Calculated properties

Q: What does r2SCAN give for LiCrO2 (Fd-3m)?
A: The formation energy is -2.43 eV per atom.

Q: What does r2SCAN+U give for Cu₆CrO₈ (Fm-3m, no. 225)?
A: The formation energy is -0.99 eV per atom.

Task: estimate the r2SCAN result for TiWSi (P-62m, no. 189).
Answer: formation energy -0.49 eV per atom

Task: estimate the r2SCAN result for PtCu2Zn5 (I4/mmm).
Answer: formation energy -0.26 eV per atom

Q: What does r2SCAN give for Ba₂Be₄Al₂O₉ (P3, no. 143)?
A: The formation energy is -3.03 eV per atom.

Q: What does r2SCAN give for Ti₃GaB₂ (Pmm2, no. 25)?
A: The formation energy is -0.74 eV per atom.

Q: What does r2SCAN give for OsInGa2 (Pmn21)?
A: The formation energy is -0.21 eV per atom.

Task: estimate the r2SCAN result for HfSiS (P4/nmm, no. 129) (spin-restricted).
Answer: formation energy -1.26 eV per atom

Task: estimate the r2SCAN+rVV10 result for RbIrTaO₆ (Imm2, no. 44).
Answer: formation energy -1.92 eV per atom

Q: What does r2SCAN give for ScTi₂Rh₄Sb (I4/mmm, no. 139)?
A: The formation energy is -0.70 eV per atom.

Task: estimate the r2SCAN+rVV10 result for Ba₂YInSe₅ (Cmc2₁, no. 36).
Answer: formation energy -1.94 eV per atom

Q: What does r2SCAN give for NaMg₆Zn₆ (P6/mmm, no. 191)?
A: The formation energy is -0.07 eV per atom.

Q: What does r2SCAN+U give for MnO(OH)2 (Ama2)?
A: The formation energy is -1.34 eV per atom.

Task: estimate the r2SCAN+U result for MnSbO₂(OH) (Cc, no. 9).
Answer: formation energy -1.53 eV per atom

Q: What does r2SCAN+rVV10 give for Re₃Se₄Br (P-1, no. 2)?
A: The formation energy is -0.50 eV per atom.

Q: What does r2SCAN+rVV10 give for LuIrF6 (R-3)?
A: The formation energy is -2.92 eV per atom.

Q: What does r2SCAN give for CaReN₃ (R3c, no. 161)?
A: The formation energy is -0.60 eV per atom.

Q: What does r2SCAN+rVV10 give for Tm₂Ge(TeO₆)(TeO₃)₂ (P1, no. 1) (spin-restricted)?
A: The formation energy is -2.05 eV per atom.

Q: What does r2SCAN give for MgAu₄Sn₅ (R3m, no. 160)?
A: The formation energy is -0.17 eV per atom.

Q: What does r2SCAN+rVV10 give for Cu2O(SeO4) (C2/m)?
A: The formation energy is -0.73 eV per atom.

Task: estimate the r2SCAN result for Sr₃La₂Sn₃ (P6₃/mcm, no. 193).
Answer: formation energy -0.78 eV per atom

Q: What does r2SCAN+rVV10 give for U₃HfSb₅ (P6₃/mcm, no. 193)?
A: The formation energy is -0.69 eV per atom.

Q: What does HSE06 give for Ba2PtO2 (I4/m)?
A: The formation energy is -1.58 eV per atom.

Task: estimate the PBE result for YOsCl (P4/nmm) (no spin).
Answer: formation energy -0.90 eV per atom